Calculated properties

According to DFT (r2SCAN), a (010)-oriented surface of orthorhombic Ti<sub>5</sub>VRh<sub>6</sub> (Immm) (10.3 Å thick film) has a density of states within about 0.2 eV of the Fermi energy of 0.500 states/eV per atom, a near-E<sub>F</sub> spin polarization of -5.02 % and a maximum local spin moment of 2.585 μB. At the BLYP level, a (110)-oriented surface of tetragonal La<sub>2</sub>O (P4/mmm) (7.7 Å thick film) (remark: doubtful) shows a density of states within about 0.2 eV of the Fermi energy of 0.820 states/eV per atom. At the DFT (r2SCAN) level, a (001)-oriented surface of tetragonal WIr<sub>8</sub> (I4/mmm) (7.7 Å thick film) shows a density of states within about 0.2 eV of the Fermi energy of 1.222 states/eV per atom. At the rev-vdW-DF2 level, tetragonal MnCoS<sub>2</sub> (P-4m2) shows a density of states within about 0.2 eV of the Fermi energy of 0.695 states/eV per atom and a mean magnitude of the group velocity on the Fermi surface of 2.132 10⁵ m/s. According to hybrid DFT (HSE06), a (110)-oriented surface of orthorhombic YPtGa<sub>4</sub> (Cmcm) (8.1 Å thick film) has a density of states within about 0.2 eV of the Fermi energy of 0.383 states/eV per atom. At the vdW-DF-cx level, the (010) surface of TaNb2W2Si10 (Fmmm) (8.0 Å film) shows a density of states within about 0.2 eV of the Fermi energy of 0.547 states/eV per atom. At the HSEsol level, a (001)-oriented surface of orthorhombic Sc<sub>6</sub>Ru<sub>5</sub>Sn (Immm) (13.5 Å thick film) shows a density of states within about 0.2 eV of the Fermi energy of 0.530 states/eV per atom. At the DFT (PBEsol) level, Hf2Pt3Pd (P4mm) shows a density of states within about 0.2 eV of the Fermi energy of 0.578 states/eV per atom, a G<sub>Hill</sub> of 45.89 GPa, a Hill Young's modulus E<sub>H</sub> of 128.1 GPa, a c<sub>11</sub> of 230.8 GPa, a c<sub>12</sub> of 219.6 GPa and a c<sub>13</sub> of 157.1 GPa. According to vdW-DF3-opt2, the (100) surface of MgY2Ga2 (P4/mbm) (7.3 Å film) (remark: doubtful) has a density of states within about 0.2 eV of the Fermi energy of 1.100 states/eV per atom. According to vdW-DF-C09, Pd4Au4Bi (I4/mmm) has a density of states within about 0.2 eV of the Fermi energy of 0.374 states/eV per atom. According to DFT (PBEsol), a (100) slab of Pd<sub>8</sub>SbTe<sub>2</sub> (roughly 7 angstroms thick, using the ordered phase's crystallographic axes, outermost tellurium atoms replaced by selenium) has a density of states within about 0.2 eV of the Fermi energy of 0.429 states/eV per atom. According to vdW-DF2, a (10-10)-oriented surface of hexagonal La<sub>3</sub>AuGa<sub>3</sub>Ge<sub>2</sub> (P-62m) (18.9 Å thick film) has a density of states within about 0.2 eV of the Fermi energy of 0.510 states/eV per atom.